Relaxed structures from a DFT study of N on C's site at the Si core of the basal 90° Shockley partial in SiC (P63mc)

They can include metastable forms and reference structures, such as a clean host or a free molecule. Learned potentials proposed many of the starting structures, and made any amorphous part.

The defect in the dipole's cell (C447NSi448, charge +2, net moment 1 μB), relaxed in r2SCAN:
896
Lattice="19.5304 -20.1947 -1.4829 17.7455 20.1947 1.5496 0 0 12.3107" pbc="T T T"
C 7.014 -2.978 -0.084
Si 5.335 -2.252 -0.101
C 19.094 -17.97 -0.019
Si 20.898 -17.344 -0.026
C 15.681 -15.43 0.003
C 20.978 -15.449 -0.004
Si 17.46 -14.801 0.002
Si 22.774 -14.825 -0.001
C 17.496 -12.908 0.019
C 22.813 -12.918 0.023
Si 15.734 -12.278 0.021
Si 21.042 -12.282 0.022
Si 26.388 -12.318 0.044
C 10.429 -10.419 0.029
C 15.736 -10.399 0.035
C 21.056 -10.383 0.038
C 26.401 -10.397 0.049
Si 13.964 -9.781 0.036
Si 19.276 -9.756 0.04
Si 24.623 -9.747 0.045
C 8.651 -7.951 0.007
Si 10.424 -7.356 0.039
C 31.825 -5.33 0.032
Si 6.938 -4.85 -0.032
Si 28.241 -4.652 0.043
C 33.743 -2.818 0.008
C 28.299 -2.726 0.028
Si 31.982 -2.169 0
C 13.945 -7.903 0.052
C 19.26 -7.857 0.055
C 24.626 -7.823 0.055
C 29.982 -7.839 0.051
Si 15.701 -7.258 0.058
Si 21.032 -7.222 0.057
Si 26.412 -7.191 0.059
C 10.417 -5.508 0.061
C 15.652 -5.374 0.078
C 20.985 -5.326 0.072
C 26.419 -5.26 0.069
Si 12.143 -4.819 0.081
Si 17.399 -4.725 0.079
Si 22.751 -4.676 0.074
C 12.088 -2.935 0.126
C 17.285 -2.831 0.096
C 22.639 -2.78 0.092
Si 15.484 -2.218 0.112
Si 20.796 -2.174 0.091
Si 26.506 -2.143 0.112
C 15.257 -0.333 0.139
C 20.566 -0.291 0.104
Si 18.756 0.331 0.108
Si 10.323 -2.408 0.153
N 27.058 -0.208 0.22
Si 13.426 0.278 0.189
C 9.898 -0.575 0.449
C 8.31 -0.558 1.1
Si 7.893 -2.391 1.441
C 2.927 -0.316 1.421
C 29.688 -0.247 1.443
Si 4.758 0.294 1.37
C 4.934 2.185 1.434
Si 6.775 2.767 1.439
Si 18.244 -17.33 1.524
C 23.653 -15.47 1.534
C 18.322 -15.44 1.538
Si 14.835 -14.771 1.544
Si 20.108 -14.809 1.538
Si 7.77 -7.347 1.539
C 7.783 -5.493 1.522
C 4.438 -2.873 1.451
Si 2.715 -2.212 1.457
Si 34.676 -2.191 1.543
C 34.864 -0.294 1.518
Si 36.679 0.334 1.518
Si 31.447 0.372 1.496
C 31.58 2.26 1.537
Si 33.359 2.881 1.536
C 6.816 4.676 1.494
C 12.21 9.772 1.55
Si 10.434 10.424 1.542
C 15.803 12.309 1.533
C 21.102 12.288 1.535
Si 17.588 12.932 1.53
Si 22.874 12.892 1.536
Si 12.251 12.958 1.53
C 17.648 14.826 1.511
C 22.912 14.766 1.513
Si 14.112 15.475 1.511
Si 19.44 15.454 1.505
C 19.555 17.351 1.476
Si 17.813 17.995 1.481
C 14.856 -12.894 1.559
C 20.15 -12.909 1.557
C 25.487 -12.945 1.576
Si 13.091 -12.272 1.561
Si 18.383 -12.28 1.56
Si 23.712 -12.294 1.567
C 13.088 -10.409 1.573
C 18.391 -10.391 1.576
C 23.729 -10.384 1.58
Si 11.314 -9.806 1.57
Si 16.616 -9.764 1.578
Si 27.295 -9.756 1.592
Si 21.948 -9.748 1.58
C 11.305 -7.947 1.578
C 16.595 -7.874 1.594
C 21.942 -7.836 1.593
C 27.305 -7.824 1.597
Si 13.058 -7.298 1.592
Si 18.359 -7.239 1.597
Si 23.722 -7.198 1.596
Si 29.096 -7.201 1.596
C 13.025 -5.426 1.616
C 18.306 -5.35 1.613
C 23.697 -5.281 1.604
C 29.123 -5.272 1.593
Si 9.546 -4.917 1.601
Si 14.757 -4.752 1.622
Si 20.064 -4.707 1.613
Si 30.953 -4.693 1.578
Si 25.484 -4.629 1.598
C 14.656 -2.86 1.649
C 19.947 -2.812 1.628
C 31.043 -2.792 1.562
C 25.444 -2.666 1.596
Si 18.13 -2.198 1.636
Si 23.538 -2.122 1.596
Si 29.281 -2.115 1.558
C 17.922 -0.313 1.649
C 23.308 -0.239 1.594
Si 21.434 0.363 1.619
C 10.507 2.084 1.645
C 15.934 2.203 1.639
C 21.234 2.245 1.622
C 26.409 2.362 1.624
Si 12.3 2.767 1.641
Si 17.691 2.843 1.625
Si 22.946 2.928 1.629
Si 28.155 3.019 1.56
C 12.234 4.67 1.599
C 17.61 4.73 1.601
C 22.906 4.795 1.61
C 28.169 4.857 1.56
Si 8.624 5.284 1.559
Si 14.017 5.33 1.596
Si 19.369 5.375 1.597
Si 24.65 5.45 1.601
Si 29.942 5.446 1.56
C 8.635 7.217 1.553
C 13.992 7.237 1.574
C 19.337 7.265 1.579
C 24.64 7.31 1.583
C 29.949 7.311 1.571
Si 12.204 7.858 1.567
Si 17.555 7.884 1.574
Si 22.863 7.907 1.579
Si 28.178 7.922 1.572
C 17.551 9.774 1.556
C 22.857 9.774 1.563
Si 15.777 10.406 1.551
Si 21.088 10.404 1.555
Si 26.398 10.384 1.569
C 9.56 -3.087 1.664
Si 12.87 -2.261 1.674
Si 16.103 0.311 1.669
C 12.578 -0.379 1.755
Si 10.704 0.185 1.888
Si 26.788 0.579 1.913
Si 7.492 0.207 2.748
C 5.618 -0.358 2.88
Si 28.894 0.573 2.898
Si 6.938 -4.85 3.046
C 7.013 -2.978 2.994
Si 5.335 -2.252 2.977
C 32.238 -0.276 3.049
Si 2.071 0.323 2.969
C 7.682 2.105 2.968
C 2.234 2.215 2.991
Si 4.053 2.827 2.981
Si 5.928 5.331 3.034
C 20.292 14.81 3.049
Si 22.074 15.425 3.043
Si 16.786 15.464 3.048
C 16.897 17.363 3.026
C 19.096 -17.969 3.06
Si 20.899 -17.343 3.053
C 15.684 -15.425 3.081
C 20.979 -15.449 3.074
Si 17.462 -14.798 3.081
Si 22.774 -14.825 3.077
C 17.498 -12.907 3.097
C 22.813 -12.918 3.1
Si 15.737 -12.274 3.1
Si 21.042 -12.283 3.1
Si 26.388 -12.318 3.122
C 10.429 -10.417 3.107
C 15.737 -10.397 3.115
C 21.056 -10.385 3.115
C 26.401 -10.397 3.127
Si 13.964 -9.779 3.115
Si 19.276 -9.755 3.118
Si 24.622 -9.747 3.122
C 8.651 -7.951 3.085
C 13.945 -7.902 3.13
C 19.26 -7.856 3.132
C 24.624 -7.823 3.133
C 29.983 -7.841 3.135
Si 10.424 -7.356 3.117
Si 15.701 -7.258 3.136
Si 21.033 -7.222 3.134
Si 26.406 -7.182 3.134
C 10.417 -5.509 3.139
C 20.989 -5.324 3.146
C 31.828 -5.331 3.12
C 26.397 -5.244 3.141
Si 22.759 -4.676 3.145
Si 28.2 -4.604 3.119
C 22.669 -2.769 3.145
C 33.749 -2.819 3.092
C 28.198 -2.62 3.097
Si 31.991 -2.17 3.09
Si 34.045 0.348 3.065
C 34.198 2.237 3.075
C 29.026 2.413 3.082
Si 9.542 2.69 3.136
Si 30.78 2.96 3.077
C 9.525 4.624 3.116
C 14.932 4.71 3.14
C 20.269 4.746 3.14
C 25.543 4.829 3.135
C 30.814 4.821 3.094
Si 11.317 5.293 3.128
Si 16.703 5.356 3.135
Si 22.016 5.405 3.143
Si 27.296 5.469 3.107
C 11.31 7.216 3.107
C 16.67 7.254 3.115
C 21.991 7.282 3.123
C 27.293 7.323 3.111
Si 9.53 7.858 3.093
Si 14.883 7.871 3.111
Si 20.213 7.895 3.115
Si 25.518 7.92 3.118
C 9.539 9.783 3.082
C 14.884 9.77 3.093
C 20.207 9.774 3.097
C 25.512 9.776 3.109
Si 13.108 10.408 3.087
Si 18.438 10.408 3.091
Si 23.738 10.393 3.099
C 13.132 12.322 3.073
C 18.46 12.303 3.072
C 23.742 12.263 3.08
Si 14.926 12.939 3.07
Si 20.237 12.922 3.07
C 14.983 14.837 3.054
C 15.652 -5.375 3.156
Si 12.143 -4.82 3.159
Si 17.399 -4.726 3.156
C 12.087 -2.935 3.204
C 17.285 -2.834 3.173
Si 10.323 -2.408 3.231
Si 15.484 -2.219 3.189
Si 20.816 -2.178 3.157
Si 26.267 -2.094 3.191
C 15.256 -0.334 3.215
C 20.615 -0.293 3.165
Si 18.779 0.33 3.176
Si 24.055 0.395 3.182
C 13.242 2.169 3.192
C 18.601 2.22 3.165
C 23.856 2.276 3.158
Si 15.013 2.818 3.173
Si 20.343 2.863 3.161
Si 25.552 2.979 3.16
C 25.863 -0.236 3.28
Si 13.425 0.278 3.267
C 9.897 -0.575 3.526
C 8.31 -0.558 4.177
Si 4.758 0.294 4.448
C 4.438 -2.873 4.529
Si 7.893 -2.391 4.519
Si 2.715 -2.212 4.535
C 2.926 -0.316 4.5
C 29.567 -0.202 4.481
C 4.933 2.185 4.512
Si 6.775 2.767 4.517
C 18 19.893 4.538
Si 18.242 -17.331 4.602
C 23.652 -15.47 4.612
C 18.322 -15.441 4.617
Si 14.831 -14.776 4.623
Si 20.108 -14.809 4.617
C 14.853 -12.897 4.637
C 20.15 -12.91 4.635
Si 13.09 -12.271 4.64
Si 18.383 -12.28 4.639
Si 23.712 -12.294 4.644
Si 11.314 -9.807 4.649
Si 7.77 -7.347 4.617
C 7.783 -5.493 4.599
C 31.004 -2.764 4.63
Si 34.68 -2.19 4.624
Si 29.214 -2.086 4.616
C 34.878 -0.294 4.603
Si 36.685 0.334 4.6
Si 31.426 0.398 4.567
C 31.579 2.276 4.615
Si 33.364 2.887 4.617
Si 28.172 3.027 4.626
C 6.816 4.676 4.572
C 28.174 4.864 4.64
Si 8.624 5.284 4.637
Si 29.947 5.454 4.635
C 8.634 7.217 4.631
C 29.951 7.317 4.649
Si 12.204 7.858 4.645
C 12.21 9.771 4.628
C 17.551 9.773 4.633
C 22.858 9.772 4.641
Si 10.435 10.424 4.623
Si 15.778 10.406 4.629
Si 21.089 10.403 4.633
Si 26.398 10.384 4.647
C 15.804 12.308 4.611
C 21.102 12.288 4.613
Si 17.589 12.932 4.608
Si 22.874 12.892 4.614
Si 12.252 12.958 4.613
C 17.648 14.825 4.59
C 22.912 14.767 4.591
Si 14.114 15.475 4.593
Si 19.44 15.454 4.583
C 19.556 17.351 4.554
Si 17.814 17.996 4.559
C 25.486 -12.945 4.654
C 13.088 -10.409 4.652
C 18.391 -10.391 4.654
C 23.728 -10.385 4.657
Si 16.616 -9.763 4.657
Si 21.945 -9.751 4.658
Si 27.294 -9.753 4.668
C 11.305 -7.948 4.657
C 16.595 -7.874 4.672
C 21.936 -7.844 4.671
C 27.301 -7.818 4.672
Si 13.057 -7.299 4.671
Si 18.359 -7.24 4.674
Si 23.713 -7.206 4.673
Si 29.089 -7.188 4.668
C 13.025 -5.426 4.694
C 18.307 -5.351 4.689
C 23.679 -5.299 4.684
C 29.105 -5.248 4.66
Si 9.546 -4.917 4.679
Si 14.757 -4.753 4.699
Si 20.065 -4.709 4.688
Si 30.937 -4.676 4.652
Si 25.459 -4.649 4.694
C 9.56 -3.087 4.742
C 14.656 -2.861 4.727
C 19.954 -2.813 4.696
C 25.379 -2.739 4.721
Si 18.134 -2.199 4.707
Si 23.509 -2.15 4.706
C 17.93 -0.314 4.715
C 23.259 -0.265 4.727
Si 16.106 0.31 4.74
Si 21.429 0.351 4.716
C 10.507 2.084 4.723
C 15.935 2.202 4.714
C 21.247 2.238 4.699
C 26.432 2.382 4.704
Si 12.299 2.767 4.718
Si 17.692 2.842 4.7
Si 22.975 2.893 4.698
C 12.234 4.67 4.676
C 17.609 4.729 4.677
C 22.916 4.77 4.678
Si 14.016 5.33 4.674
Si 19.369 5.374 4.674
Si 24.657 5.438 4.674
C 13.991 7.237 4.652
C 19.336 7.264 4.656
C 24.642 7.302 4.658
Si 17.555 7.883 4.651
Si 22.866 7.905 4.656
Si 28.179 7.924 4.651
Si 12.87 -2.261 4.752
C 12.577 -0.379 4.832
Si 26.566 0.557 4.865
Si 10.703 0.184 4.965
Si 7.492 0.207 5.826
C 5.618 -0.358 5.958
Si 2.071 0.323 6.049
Si 28.909 0.562 6.012
C 7.682 2.105 6.045
C 19.092 -17.97 6.139
Si 20.897 -17.344 6.132
Si 6.939 -4.85 6.123
C 7.013 -2.978 6.071
Si 5.335 -2.252 6.055
C 32.22 -0.268 6.112
Si 34.035 0.35 6.135
C 2.234 2.215 6.07
Si 4.052 2.827 6.06
Si 5.928 5.331 6.112
Si 14.927 12.939 6.149
Si 20.238 12.922 6.148
C 14.984 14.837 6.134
C 20.292 14.81 6.126
Si 22.074 15.425 6.121
Si 16.787 15.463 6.127
C 16.9 17.362 6.106
C 15.68 -15.428 6.159
C 20.977 -15.45 6.152
Si 17.459 -14.8 6.159
Si 22.773 -14.826 6.155
C 17.496 -12.908 6.175
C 22.813 -12.919 6.178
Si 15.734 -12.277 6.179
Si 21.041 -12.284 6.178
Si 26.388 -12.317 6.2
C 10.428 -10.421 6.186
C 15.737 -10.399 6.193
C 21.055 -10.387 6.194
C 26.4 -10.395 6.204
Si 13.964 -9.781 6.195
Si 19.275 -9.758 6.196
Si 24.621 -9.748 6.2
C 8.651 -7.952 6.162
C 13.945 -7.903 6.208
C 19.257 -7.86 6.211
C 24.621 -7.826 6.211
C 29.979 -7.833 6.208
Si 10.424 -7.356 6.195
Si 15.701 -7.259 6.214
Si 21.028 -7.228 6.212
Si 26.404 -7.185 6.215
C 10.417 -5.509 6.216
C 15.653 -5.375 6.233
C 20.979 -5.333 6.225
C 26.393 -5.258 6.226
C 31.82 -5.324 6.191
Si 12.143 -4.819 6.237
Si 17.4 -4.726 6.233
Si 22.746 -4.69 6.227
Si 28.192 -4.601 6.197
C 17.288 -2.833 6.247
C 22.636 -2.792 6.238
C 33.737 -2.814 6.165
C 28.184 -2.623 6.176
Si 20.8 -2.183 6.24
Si 31.974 -2.163 6.16
C 20.58 -0.299 6.242
C 18.6 2.219 6.24
C 34.196 2.238 6.154
C 23.865 2.272 6.243
C 28.988 2.387 6.163
Si 9.542 2.69 6.214
Si 15.012 2.818 6.248
Si 20.344 2.862 6.232
Si 30.769 2.949 6.16
C 9.525 4.624 6.194
C 14.931 4.71 6.217
C 20.27 4.745 6.214
C 25.544 4.829 6.214
C 30.802 4.811 6.172
Si 11.317 5.293 6.206
Si 16.702 5.356 6.211
Si 22.021 5.394 6.212
Si 27.297 5.47 6.187
C 11.309 7.217 6.185
C 16.669 7.254 6.192
C 21.994 7.275 6.196
C 27.294 7.324 6.189
Si 9.529 7.859 6.171
Si 14.883 7.871 6.188
Si 20.215 7.892 6.191
Si 25.518 7.917 6.195
C 9.538 9.783 6.16
C 14.884 9.77 6.17
C 20.208 9.772 6.174
C 25.512 9.773 6.186
Si 13.108 10.408 6.166
Si 18.439 10.407 6.169
Si 23.739 10.393 6.177
C 13.134 12.321 6.153
C 18.461 12.302 6.15
C 23.743 12.263 6.158
C 12.088 -2.935 6.282
Si 10.323 -2.408 6.309
Si 15.485 -2.219 6.265
Si 26.261 -2.099 6.27
C 15.256 -0.334 6.288
Si 13.425 0.278 6.342
Si 18.764 0.328 6.252
Si 24.052 0.397 6.286
C 13.242 2.169 6.268
Si 25.564 2.978 6.257
C 25.929 -0.216 6.421
C 9.898 -0.575 6.604
C 8.31 -0.558 7.255
Si 4.759 0.294 7.526
C 4.439 -2.873 7.606
Si 7.893 -2.391 7.597
Si 2.716 -2.212 7.613
C 2.928 -0.316 7.577
C 29.601 -0.21 7.553
Si 31.409 0.387 7.642
C 4.934 2.185 7.589
Si 6.775 2.767 7.594
C 6.816 4.676 7.649
C 19.556 17.351 7.632
Si 17.815 17.996 7.638
C 17.999 19.893 7.62
Si 18.236 -17.333 7.681
C 23.652 -15.47 7.69
C 18.318 -15.443 7.695
Si 14.824 -14.781 7.702
Si 20.106 -14.811 7.695
C 14.851 -12.901 7.715
C 20.148 -12.911 7.714
C 25.486 -12.945 7.731
Si 13.087 -12.278 7.72
Si 18.381 -12.282 7.717
Si 23.712 -12.294 7.722
C 13.087 -10.413 7.73
C 18.39 -10.393 7.732
C 23.727 -10.386 7.736
Si 11.314 -9.808 7.727
Si 16.615 -9.765 7.735
Si 21.945 -9.752 7.736
Si 27.293 -9.753 7.747
C 11.306 -7.948 7.734
C 21.935 -7.845 7.749
Si 7.77 -7.348 7.695
Si 13.058 -7.299 7.748
Si 29.088 -7.187 7.745
C 7.783 -5.494 7.677
C 29.102 -5.248 7.736
Si 30.935 -4.676 7.727
C 31.002 -2.77 7.705
Si 34.672 -2.19 7.699
Si 29.217 -2.083 7.685
C 34.857 -0.293 7.682
Si 36.676 0.334 7.678
C 31.57 2.269 7.692
Si 33.355 2.883 7.695
Si 28.149 3.023 7.727
C 28.171 4.86 7.719
Si 8.624 5.283 7.715
Si 19.368 5.375 7.748
Si 29.942 5.449 7.717
C 8.634 7.216 7.709
C 13.991 7.238 7.73
C 19.336 7.264 7.731
C 24.642 7.299 7.737
C 29.95 7.313 7.726
Si 12.203 7.858 7.722
Si 17.554 7.883 7.728
Si 22.866 7.904 7.731
Si 28.178 7.919 7.732
C 12.208 9.773 7.706
C 17.551 9.773 7.711
C 22.858 9.771 7.717
Si 10.433 10.428 7.698
Si 15.778 10.406 7.706
Si 21.089 10.403 7.71
Si 26.398 10.382 7.724
C 15.805 12.308 7.689
C 21.103 12.287 7.691
Si 17.589 12.932 7.686
Si 22.875 12.891 7.692
Si 12.249 12.963 7.687
C 17.649 14.825 7.668
C 22.912 14.766 7.669
Si 14.109 15.478 7.668
Si 19.44 15.454 7.661
C 16.594 -7.875 7.751
C 27.3 -7.818 7.753
Si 18.357 -7.241 7.753
Si 23.712 -7.208 7.752
C 13.025 -5.426 7.772
C 18.305 -5.352 7.769
C 23.676 -5.302 7.765
Si 9.546 -4.917 7.756
Si 14.758 -4.752 7.777
Si 20.063 -4.71 7.768
Si 25.454 -4.65 7.772
C 9.561 -3.088 7.819
C 14.658 -2.859 7.804
C 19.947 -2.816 7.78
C 25.365 -2.741 7.801
Si 12.871 -2.261 7.829
Si 18.129 -2.198 7.787
Si 23.494 -2.158 7.781
C 17.912 -0.314 7.79
C 23.213 -0.278 7.787
Si 16.099 0.31 7.816
Si 21.394 0.35 7.781
C 10.507 2.084 7.8
C 15.931 2.203 7.79
C 21.237 2.238 7.772
C 26.414 2.39 7.804
Si 12.3 2.767 7.796
Si 17.688 2.843 7.775
Si 22.966 2.894 7.776
C 12.234 4.67 7.754
C 17.608 4.73 7.753
C 22.913 4.77 7.754
Si 14.016 5.33 7.751
Si 24.656 5.434 7.754
C 12.579 -0.379 7.909
Si 10.704 0.185 8.043
Si 26.601 0.558 8.07
Si 7.492 0.207 8.903
C 5.619 -0.359 9.036
Si 28.772 0.535 9.041
C 7.014 -2.978 9.149
Si 5.336 -2.252 9.132
Si 2.071 0.322 9.125
C 7.682 2.105 9.123
C 2.234 2.214 9.147
Si 4.053 2.827 9.137
C 19.094 -17.971 9.214
Si 20.897 -17.344 9.208
C 15.674 -15.434 9.237
C 20.978 -15.45 9.229
Si 17.455 -14.803 9.238
Si 22.773 -14.826 9.232
C 8.651 -7.952 9.24
Si 6.939 -4.85 9.201
C 33.736 -2.813 9.241
C 28.175 -2.616 9.249
Si 31.971 -2.167 9.234
C 32.183 -0.271 9.204
Si 34.014 0.348 9.22
C 34.185 2.235 9.233
C 28.987 2.37 9.239
Si 30.748 2.937 9.237
Si 5.928 5.331 9.19
Si 9.529 7.859 9.248
C 9.538 9.783 9.236
C 14.884 9.77 9.247
Si 13.108 10.409 9.242
Si 18.438 10.408 9.247
C 13.133 12.323 9.227
C 18.46 12.302 9.228
C 23.743 12.261 9.236
Si 14.926 12.94 9.224
Si 20.238 12.922 9.226
C 14.982 14.839 9.208
C 20.293 14.81 9.204
Si 22.074 15.425 9.199
Si 16.785 15.464 9.203
C 16.895 17.364 9.181
C 17.494 -12.911 9.253
C 22.813 -12.919 9.256
Si 15.732 -12.281 9.257
Si 21.041 -12.284 9.256
Si 26.388 -12.318 9.277
C 10.429 -10.421 9.262
C 15.736 -10.401 9.271
C 21.055 -10.386 9.272
C 26.4 -10.397 9.282
Si 13.964 -9.781 9.271
Si 19.276 -9.757 9.274
Si 24.622 -9.748 9.279
C 13.945 -7.903 9.285
C 19.259 -7.858 9.289
C 24.622 -7.825 9.289
C 29.982 -7.84 9.28
Si 10.424 -7.356 9.272
Si 15.701 -7.258 9.292
Si 21.03 -7.224 9.291
Si 26.404 -7.183 9.296
C 10.417 -5.509 9.294
C 15.652 -5.375 9.312
C 20.983 -5.328 9.306
C 31.823 -5.326 9.265
C 26.391 -5.246 9.309
Si 12.143 -4.819 9.314
Si 17.399 -4.725 9.311
Si 22.752 -4.683 9.309
Si 28.19 -4.599 9.271
C 17.286 -2.832 9.328
C 22.646 -2.784 9.328
Si 15.484 -2.218 9.344
Si 20.795 -2.177 9.321
Si 26.229 -2.075 9.344
C 20.546 -0.296 9.31
Si 18.746 0.329 9.324
Si 23.953 0.376 9.346
C 13.242 2.169 9.346
C 18.59 2.221 9.314
C 23.834 2.27 9.324
Si 9.542 2.69 9.292
Si 15.012 2.818 9.327
Si 20.332 2.866 9.305
Si 25.539 2.969 9.335
C 9.525 4.624 9.271
C 14.932 4.71 9.295
C 20.265 4.748 9.288
C 25.534 4.823 9.303
C 30.798 4.803 9.25
Si 11.317 5.293 9.284
Si 16.703 5.356 9.289
Si 22.013 5.406 9.283
Si 27.293 5.452 9.272
C 11.309 7.217 9.263
C 16.67 7.254 9.27
C 21.99 7.283 9.27
C 27.293 7.311 9.271
Si 14.883 7.871 9.266
Si 20.213 7.895 9.267
Si 25.519 7.914 9.273
C 20.207 9.774 9.252
C 25.513 9.772 9.263
Si 23.739 10.391 9.254
C 12.088 -2.935 9.359
Si 10.323 -2.408 9.386
C 15.256 -0.333 9.369
Si 13.425 0.278 9.421
C 25.75 -0.233 9.518
C 9.898 -0.575 9.682
C 8.31 -0.558 10.333
Si 4.758 0.294 10.603
C 4.438 -2.873 10.684
Si 7.893 -2.391 10.674
Si 2.715 -2.212 10.69
C 2.927 -0.316 10.654
C 34.869 -0.295 10.749
C 29.447 -0.212 10.667
Si 31.349 0.385 10.73
C 4.934 2.185 10.667
Si 6.775 2.767 10.672
C 6.816 4.676 10.727
C 17.648 14.826 10.744
C 22.912 14.766 10.746
Si 14.109 15.478 10.744
Si 19.44 15.454 10.738
C 19.555 17.351 10.709
Si 17.814 17.995 10.714
C 18 19.892 10.694
Si 18.24 -17.333 10.755
C 23.652 -15.47 10.767
C 18.321 -15.443 10.771
Si 14.818 -14.792 10.779
Si 20.107 -14.81 10.771
C 14.846 -12.908 10.793
C 20.149 -12.91 10.791
C 25.487 -12.945 10.809
Si 13.086 -12.278 10.793
Si 18.382 -12.281 10.793
Si 23.712 -12.294 10.8
C 13.087 -10.413 10.805
C 18.391 -10.392 10.809
C 23.728 -10.385 10.814
Si 11.314 -9.808 10.803
Si 16.616 -9.764 10.811
Si 27.295 -9.756 10.823
Si 21.948 -9.748 10.813
C 11.305 -7.948 10.811
C 16.595 -7.874 10.827
C 21.941 -7.838 10.827
C 27.304 -7.824 10.827
Si 7.77 -7.348 10.772
Si 13.057 -7.298 10.825
Si 18.358 -7.239 10.83
Si 23.72 -7.199 10.83
Si 29.094 -7.199 10.816
C 7.783 -5.494 10.754
C 13.025 -5.426 10.849
C 18.306 -5.35 10.847
C 23.691 -5.282 10.846
C 29.116 -5.27 10.801
Si 9.546 -4.917 10.834
Si 20.063 -4.707 10.847
Si 30.941 -4.682 10.801
C 31.01 -2.77 10.777
Si 34.675 -2.191 10.774
Si 29.224 -2.109 10.755
Si 36.68 0.333 10.751
C 21.215 2.245 10.846
C 31.553 2.261 10.772
Si 22.931 2.932 10.838
Si 33.344 2.876 10.774
Si 28.134 2.95 10.802
C 12.234 4.67 10.832
C 17.609 4.73 10.832
C 22.899 4.796 10.823
C 28.16 4.813 10.805
Si 8.624 5.283 10.792
Si 14.017 5.329 10.829
Si 19.369 5.375 10.827
Si 24.647 5.445 10.831
Si 29.93 5.427 10.795
C 8.634 7.217 10.786
C 13.992 7.237 10.807
C 19.337 7.265 10.81
C 24.639 7.307 10.815
C 29.945 7.299 10.805
Si 12.204 7.857 10.8
Si 17.555 7.883 10.806
Si 22.863 7.906 10.809
Si 28.177 7.919 10.807
C 12.21 9.771 10.782
C 17.551 9.774 10.788
C 22.857 9.773 10.795
Si 10.434 10.424 10.774
Si 15.778 10.406 10.783
Si 21.088 10.404 10.788
Si 26.398 10.382 10.801
C 15.804 12.309 10.766
C 21.102 12.288 10.768
Si 17.588 12.933 10.763
Si 22.875 12.891 10.769
Si 12.251 12.961 10.763
Si 14.757 -4.752 10.855
Si 25.476 -4.63 10.867
C 9.561 -3.087 10.897
C 14.657 -2.859 10.882
C 19.946 -2.811 10.861
C 25.423 -2.673 10.931
Si 12.87 -2.261 10.907
Si 18.128 -2.196 10.868
Si 23.486 -2.122 10.879
C 17.92 -0.311 10.878
C 23.1 -0.263 10.853
Si 16.101 0.311 10.899
Si 21.345 0.353 10.854
C 10.508 2.084 10.878
C 15.932 2.203 10.87
C 26.39 2.333 10.894
Si 12.3 2.767 10.874
Si 17.689 2.843 10.855
C 12.579 -0.378 10.988
Si 10.704 0.185 11.121
Si 26.025 0.538 11.214
Si 7.492 0.207 11.981
C 5.618 -0.359 12.113
Si 2.071 0.323 12.202
C 7.682 2.105 12.201
C 2.234 2.214 12.224
Si 4.052 2.827 12.214
C 32.217 -0.275 12.254
Si 34.029 0.345 12.281
Si 28.825 0.418 12.278
Si 23.951 0.524 12.302
C 34.193 2.234 12.305
C 28.949 2.288 12.337
Si 30.734 2.904 12.321
C 9.525 4.624 12.349
C 30.785 4.78 12.331
Si 5.928 5.331 12.267
Si 27.293 5.464 12.34
C 11.31 7.216 12.34
C 16.67 7.254 12.348
C 27.293 7.32 12.343
Si 9.53 7.858 12.325
Si 14.883 7.87 12.343
Si 20.213 7.894 12.347
Si 25.518 7.919 12.35
C 9.539 9.782 12.314
C 14.884 9.77 12.325
C 20.207 9.774 12.33
C 25.512 9.775 12.341
Si 13.108 10.408 12.319
Si 18.437 10.408 12.324
Si 23.738 10.392 12.332
C 13.133 12.321 12.304
C 18.46 12.303 12.305
C 23.742 12.262 12.313
Si 14.926 12.939 12.302
Si 20.237 12.922 12.303
C 14.982 14.838 12.285
C 20.292 14.81 12.281
Si 22.074 15.425 12.276
Si 16.786 15.464 12.28
C 16.897 17.363 12.258
C 13.242 2.17 12.425
C 18.593 2.222 12.399
C 23.788 2.376 12.389
Si 9.542 2.69 12.37
Si 15.013 2.818 12.406
Si 20.335 2.867 12.389
Si 25.526 3.002 12.409
C 14.932 4.71 12.373
C 20.266 4.749 12.372
C 25.535 4.845 12.377
Si 11.318 5.292 12.362
Si 16.703 5.356 12.368
Si 22.014 5.406 12.37
C 21.991 7.283 12.352
C 17.998 19.892 13.771
